Computed values

compound & symmetry & theory & cell volume per atom [A^3/atom] \\
\hline
InPt₂Gd & P6₃/mmc & r2SCAN meta-GGA & 20.5 \\
LiRbTe & P4/nmm & r2SCAN meta-GGA & 32.6 \\
NiFe₃P₂ & Pmc2₁ & r2SCAN meta-GGA & 10.9 \\
BeGeAs2 & I-42d & optB86b-vdW & 19.9 \\
YGaSe3 & Cmc21 & rev-vdW-DF2 & 27.5 \\
Ge5Te6 & C2/m & r2SCAN meta-GGA & 31.0 \\
Cu2HgSnSe3S & Cm & r2SCAN meta-GGA & 23.8 \\
Tl₃Sr₅ & I4/mcm & r2SCAN meta-GGA & 39.3 \\
BaCaPb & Pnma & r2SCAN+rVV10 & 38.2 \\
Ni₄MgCe & F-43m & r2SCAN meta-GGA & 14.1 \\
AuPd₂Zr₂ & Cmcm & r2SCAN meta-GGA & 18.3 \\
V₇PtCu₁₆Cs₈Se₃₂ & P1 & r2SCAN+rVV10 & 25.9 \\